First-principles data

scalar-relativistic MP2 run on single gas-phase pair of neutral S and V atoms, lowest state found, head-on (180° c.m. scattering), c.m. energies (remark: not checked against measurements) finished: minimum approach distance at an energy of 3000 eV = 0.3018 angstrom
scalar-relativistic LDA run on single gas-phase pair of neutral He and Sr atoms, lowest state found, head-on (180° c.m. scattering), c.m. energies (remark: not checked against measurements) finished: minimum approach distance at an energy of 1 eV = 1.919 angstrom, minimum approach distance at an energy of 3 eV = 1.581 angstrom, minimum approach distance at an energy of 10 eV = 1.248 angstrom, minimum approach distance at an energy of 30 eV = 0.941 angstrom, minimum approach distance at an energy of 100 eV = 0.645 angstrom, minimum approach distance at an energy of 300 eV = 0.435 angstrom
scalar-relativistic r²SCAN run on single gas-phase pair of neutral Si and Pd atoms, lowest state found, head-on (180° c.m. scattering), c.m. energies (remark: not checked against measurements) finished: minimum approach distance at an energy of 1 eV = 1.618 angstrom, minimum approach distance at an energy of 3 eV = 1.554 angstrom, minimum approach distance at an energy of 10 eV = 1.417 angstrom, minimum approach distance at an energy of 30 eV = 1.229 angstrom, minimum approach distance at an energy of 100 eV = 0.995 angstrom, minimum approach distance at an energy of 300 eV = 0.770 angstrom
scalar-relativistic LDA run on single gas-phase pair of neutral Si and Ni atoms, lowest state found, head-on (180° c.m. scattering), c.m. energies (remark: not checked against measurements) finished: minimum approach distance at an energy of 1 eV = 1.455 angstrom, minimum approach distance at an energy of 3 eV = 1.401 angstrom, minimum approach distance at an energy of 10 eV = 1.273 angstrom, minimum approach distance at an energy of 30 eV = 1.090 angstrom, minimum approach distance at an energy of 100 eV = 0.868 angstrom, minimum approach distance at an energy of 300 eV = 0.672 angstrom